crystal, space group, theory, worst-axis resistivity scaling figure of merit ρ_0 × λ [×10⁻¹⁶ Ω m²]
Cu2Ba3, P-3m1, r2SCAN meta-GGA, 23.1
Au4TiY, P4/mmm, r2SCAN meta-GGA, 53.8
InAu14Sb, Amm2, r2SCAN meta-GGA, 19.0
Sn3ZnSr2, Pmm2, r2SCAN meta-GGA, 36.2
ZnCoCa2N, P4/mmm, r2SCAN meta-GGA, 18.9
RhCaSb, Pnma, r2SCAN meta-GGA, 27.1
Ti2Nb3Sn2, C2/m, r2SCAN meta-GGA, 24.9
Au5ZnGa, Cmcm, r2SCAN meta-GGA, 13.9
Pt6GaSn, P4/mmm, r2SCAN meta-GGA, 23.1
Ni2BaGe2, I4/mmm, r2SCAN meta-GGA, 30.0
Sn3BiSe6, P2_1/m, r2SCAN+rVV10, 231
Zn3IrSc4, P4/mmm, r2SCAN meta-GGA, 16.7